Simulation summary

crystal	symmetry	case	functional	result
Ta7Mo	I4/mmm	+1.5% biaxial strain in the (001) plane, other dimensions held	PET-OMat-S (machine-learned potential)	energy relative to the unstrained structure 9.892 meV atom⁻¹; mean in-plane stress (negative in compression) 5.722 GPa
orthorhombic RhSbS	#31	uniaxial strain ε = +1.5% along [100]	MACE-MPA-0 (machine-learned potential)	energy relative to the unstrained structure 1.593 meV atom⁻¹; uniaxial stress (+ tensile, − compressive) 1.783 GPa
LaYAl2O6	Imm2	-1.6% uniaxial strain along [100]	PET-OMat-S (machine-learned potential)	energy relative to the unstrained structure 2.764 meV atom⁻¹; uniaxial stress (+ tensile, − compressive) -5.143 GPa
monoclinic ordered Rb2Te0.5S0.5Se2	#8	(100) in-plane biaxial strain of +1.6%	PBEsol	energy relative to the unstrained structure 1.380 meV atom⁻¹; mean in-plane stress (negative in compression) 0.431 GPa
Mn5FePt2Ni8	P-1	-2% biaxial strain in the (001) plane	SevenNet-l3i5 (machine-learned potential)	energy relative to the unstrained structure 6.700 meV atom⁻¹; mean in-plane stress (negative in compression) -4.507 GPa
cubic ordered Mg0.5Zn0.5Pt3	#225	(111) in-plane biaxial strain of -0.8%	PET-OMAD-S (machine-learned potential)	energy relative to the unstrained structure 2.252 meV atom⁻¹; mean in-plane stress (negative in compression) -3.027 GPa
trigonal ordered Mg2Sn0.5Si0.5O4	#156	uniaxial strain ε = -1% along [1-100]	PET-OMAD-S (machine-learned potential)	energy relative to the unstrained structure 0.342 meV atom⁻¹; uniaxial stress (+ tensile, − compressive) -1.030 GPa
hexagonal zinc sulfide (ZnS)	#186	(0001) in-plane biaxial strain of +1%	r2SCAN	energy relative to the unstrained structure 1.866 meV atom⁻¹; mean in-plane stress (negative in compression) 1.672 GPa